Calculated properties

| Compound | Symmetry | Theory | Remark | Result |
|---|---|---|---|---|
| P4/mmm CoPt(001) on I41/amd Mo2N(001) | - | r²SCAN+rVV10 | - | separation work 3.67 J/m²; shortest interatomic distance across the interface 2.19 Å; contact potential difference Φ(CoPt) − Φ(Mo2N) 0.678 eV |
| Pm-3m TmMg(100) on Cmcm ZrSi2(010) | - | r²SCAN+rVV10 | - | separation work 4.16 J/m²; shortest interatomic distance across the interface 2.90 Å; contact potential difference Φ(TmMg) − Φ(ZrSi2) -2.32 eV |
| Cr(110) on C-ended W2C(110) (ζ-Fe2N structure) | - | r²SCAN+rVV10 | - | ideal work of separation (W_sep) 3.73 J/m²; work of adhesion (capped at twice the metal surface energy) 3.73 J/m²; film–substrate separation 1.50 Å |
| cubic TaN (100) covered by LaH2 (110) | - | r²SCAN+rVV10 | - | separation work 1.51 J/m²; shortest interatomic distance across the interface 1.88 Å; contact potential difference Φ(LaH2) − Φ(TaN) -1.41 eV |
| K/CdTe (001) contact | - | r²SCAN with HSE06 band edges | this method failed a lab check: a barrier's change between two contacts on one III–V crystal; this method failed a lab check: a barrier's change between two nitrides or other such compounds on Si or Ge | electron injection barrier 0.602 eV; hole injection barrier 0.641 eV |
| a-Al2O3/AlIn interface | - | DFT-r2SCAN | a learned potential made the glass; this method failed a lab check: effective work function on HfO₂ | effective metal work function 3.89 eV |
| a-Al0.9Sn0.1O1.55 on top of GaN | - | DFT-r2SCAN | a learned potential made the glass | mass density of the insulator 3.28 g/cm³; insulator ε∞ 2.75 |
| Hf6Zn6N | Fd-3m | r²SCAN+rVV10 | - | work of adhesion to Zn(0001) (r2SCAN+rVV10) 3.15 J/m² |
| cubic TaN (100) covered by Pa (101) | - | r²SCAN+rVV10 | - | separation work 3.64 J/m²; shortest interatomic distance across the interface 2.31 Å; contact potential difference Φ(Pa) − Φ(TaN) 0.387 eV |
| WC (10-11) covered by YPt3 (111), coincidence cell 4 | - | r²SCAN+rVV10 | - | separation work 3.94 J/m²; shortest interatomic distance across the interface 2.16 Å; contact potential difference Φ(YPt3) − Φ(WC) 0.197 eV |
| PtP2 (100) covered by InGaP2 (100) [zincblende (110)], coincidence cell 4 | - | r²SCAN+rVV10 | - | separation work 1.75 J/m²; shortest interatomic distance across the interface 2.21 Å; interface dipole potential -0.834 eV |
| a-Ho0.7Si0.3O1.65 on top of GaN | - | r²SCAN with hybrid band edges | a learned potential made the glass; this method failed a lab check: barrier for electrons; 4f levels left out | conduction-band offset ΔEc (Ho0.7Si0.3O1.65 relative to GaN) 2.13 eV |